[DFT (PBEsol)] half-Heusler BiErPt, +2% biaxial strain in the (001) plane: density = 12.59 g/cm³, mean distance to the nearest neighbour = 2.904 Å, shortest distance from Er to its first shell of neighbours = 2.904 Å, longest distance from Er to its first shell of neighbours = 2.904 Å, strain normal to the (001) plane = -1.650 %
[HSE06 hybrid DFT] CaGaIn5 (space group P4/mmm): density of states within about 0.2 eV of the Fermi level = 0.361 states/eV per atom
[r2SCAN meta-GGA] AsB2P (space group Pmc21), +1.2% biaxial strain in the (001) plane (remark: without LO-TO splitting): highest zone-center phonon frequency = 760 cm-1
[DD-PBE0] Cl6Rb2S (space group Fm-3m), on the lattice of Rb2SeCl6: calculated band gap = 3.94 eV